We ran ωB97M-V//ωB97X-D3(BJ) on the gas-phase oxidative addition WCp2 + SiH2Cl2 → WH(SiHCl2)Cp2 (remark: this method missed its lab check on transition metals' reaction enthalpies; strong spin-orbit coupling is left out) and found that its reaction enthalpy at 298 K is -227.3 kJ/mol, its Gibbs energy of reaction at 100 °C and 1 bar is -154.2 kJ/mol, its Gibbs energy of reaction at 200 °C and 1 bar is -134.3 kJ/mol, its Gibbs energy of reaction at 300 °C and 1 bar is -114.6 kJ/mol and its Gibbs energy of reaction at 400 °C and 1 bar is -94.9 kJ/mol.

When the gas-phase abstraction reaction of SiH2Cl2 with CH3 to give SiH2Cl and CH3Cl is calculated with PBE0-D3(BJ)//ωB97X-D3(BJ), the reaction enthalpy at 298 K is 102.4 kJ/mol.